Computed values

PBEsol run on MnNiF6(11-20) (#148), d_slab = 12.4 Å finished: electron affinity = 7.92 eV
PBEsol run on W3GeSi5 (I4mm), (110) surface, 6.8 Å film finished: vacuum work function = 4.40 eV